DFT results

film of Th3N4 (0001) on HgCdO2 (11-1) by r2SCAN+rVV10 → work of separation 1.18 J/m², shortest distance across 2.26 Å, interface dipole -0.0741 eV
film of SrSb2O6 (11-20) on YCrO3 (110) by r2SCAN+rVV10 → work of separation 2.45 J/m², shortest distance across 1.93 Å, interface dipole 1.75 eV
film of ferroelectric orthorhombic HfO2 (100) on Ba4As2O (001) by r2SCAN+rVV10 → work of separation 1.08 J/m², shortest distance across 2.64 Å, interface dipole 1.95 eV
film of CuGaS2 (101) on Ge3N4 (10-10) by r2SCAN+rVV10 → work of separation 1.23 J/m², shortest distance across 1.84 Å, interface dipole -0.400 eV
film of V (100) on V3B4 (001) by r2SCAN+rVV10 → work of separation 7.15 J/m², shortest distance across 2.30 Å, contact potential -0.248 eV
film of BaSiN2 (010) on YScO3 (001), lattice match 2 by r2SCAN+rVV10 → work of separation 0.772 J/m², shortest distance across 2.48 Å, interface dipole -2.09 eV
film of AlInN2 (100) [wurtzite (11-20)] on Ge3N4 (10-10) by r2SCAN+rVV10 → work of separation 2.72 J/m², shortest distance across 1.75 Å, interface dipole -0.296 eV
Au (001) in contact with HfO2 (210) (polar orthorhombic hafnia structure) by r2SCAN+rVV10 (remark: this method failed a lab check: a work of adhesion's change between two substrates) → work of separation 0.960 J/m², work of adhesion (at most twice the metal's surface energy) 0.962 J/m², contact angle 108 degrees
R-3m MgAl2Se4(0001) on R-3m NaErS2(0001) by r2SCAN+rVV10 → work of separation 0.261 J/m², shortest distance across 3.24 Å, interface dipole 0.465 eV
V (110) in contact with CaZrO3 (001) (orthorhombic perovskite type) by r2SCAN+rVV10 (remark: this method failed a lab check: a work of adhesion's change between two substrates) → work of separation 2.57 J/m², work of adhesion (at most twice the metal's surface energy) 2.57 J/m², contact angle 97.0 degrees
film of ScPO4 (100) on rhombohedral GeTe (11-20) by r2SCAN+rVV10 → work of separation 0.565 J/m², shortest distance across 2.16 Å, interface dipole 0.0366 eV
film of Al5C3N (0001) on tetragonal BaTiO3 (100) by r2SCAN+rVV10 → work of separation 1.74 J/m², shortest distance across 1.89 Å, interface dipole -0.336 eV